DFT results

| crystal | symmetry | theory | result |
|---|---|---|---|
| NaIn(SeO4)2 | C2/m | r²SCAN+rVV10 | theoretical density 4.27 g/cm^3; signed distance to the hull of all other phases (positive above) -18 meV per atom; cohesive energy of the solid 3.88 eV per atom |
| Li3CoMn2O6 | C2 | r²SCAN+U | theoretical density 4.44 g/cm^3; signed distance to the hull of all other phases (positive above) 26 meV per atom |
| ZrOsAl | Amm2 | r2SCAN | theoretical density 10.07 g/cm^3; signed distance to the hull of all other phases (positive above) 78 meV per atom; cohesive energy of the solid 6.37 eV per atom; total density of states (TDOS) at EF 0.89 per eV per atom |
| ZrCuSiAs-type LaMnAsO | - | r2SCAN | theoretical density 6.15 g/cm^3; signed distance to the hull of all other phases (positive above) -174 meV per atom; cohesive energy of the solid 5.42 eV per atom |
| Sr2VO4Br | Pbcm | r2SCAN | theoretical density 4.32 g/cm^3; signed distance to the hull of all other phases (positive above) -28 meV per atom; cohesive energy of the solid 5.67 eV per atom |
| CuZn2GaS4 | I-42m | r2SCAN | theoretical density 4.27 g/cm^3; signed distance to the hull of all other phases (positive above) 3 meV per atom; cohesive energy of the solid 3.52 eV per atom |
| Ca3LaP3 | P213 | r2SCAN | theoretical density 3.38 g/cm^3; signed distance to the hull of all other phases (positive above) -6 meV per atom; cohesive energy of the solid 4.39 eV per atom |
| MgTaPt6 | Fm-3m | r2SCAN | theoretical density 18.63 g/cm^3; signed distance to the hull of all other phases (positive above) 15 meV per atom; cohesive energy of the solid 6.22 eV per atom; total density of states (TDOS) at EF 0.37 per eV per atom |
| Ag3SbS4 | Pmn21 | r2SCAN | theoretical density 4.92 g/cm^3; signed distance to the hull of all other phases (positive above) 9 meV per atom; cohesive energy of the solid 3.05 eV per atom |
| Cu8Cd3Sn4NbTe8Se8 | Cm | r²SCAN+rVV10 | theoretical density 5.91 g/cm^3; signed distance to the hull of all other phases (positive above) 116 meV per atom; cohesive energy of the solid 3.39 eV per atom; total density of states (TDOS) at EF 0.08 per eV per atom |
| ZnAl4As4Se | R3m | r²SCAN+rVV10 | theoretical density 4.04 g/cm^3; signed distance to the hull of all other phases (positive above) 3 meV per atom; cohesive energy of the solid 3.81 eV per atom |
| Y3Si4 | Immm | r2SCAN | theoretical density 4.39 g/cm^3; signed distance to the hull of all other phases (positive above) 2 meV per atom; cohesive energy of the solid 5.23 eV per atom; total density of states (TDOS) at EF 0.30 per eV per atom |
| Ti2TaSn | Fm-3m | r2SCAN | theoretical density 9.21 g/cm^3; signed distance to the hull of all other phases (positive above) 83 meV per atom; cohesive energy of the solid 5.33 eV per atom; total density of states (TDOS) at EF 0.90 per eV per atom |
| NbMo5 | Cmmm | r2SCAN | theoretical density 9.91 g/cm^3; signed distance to the hull of all other phases (positive above) 0 meV per atom; cohesive energy of the solid 5.81 eV per atom; total density of states (TDOS) at EF 0.49 per eV per atom |
| CaIrIn2 | Cmcm | r2SCAN | theoretical density 8.57 g/cm^3; cohesive energy of the solid 4.06 eV per atom; total density of states (TDOS) at EF 0.486 per eV per atom |
| Bi2Ta6O19 | P63/mcm | r2SCAN | theoretical density 8.65 g/cm^3; signed distance to the hull of all other phases (positive above) 37 meV per atom; cohesive energy of the solid 6.59 eV per atom; total density of states (TDOS) at EF 0.01 per eV per atom |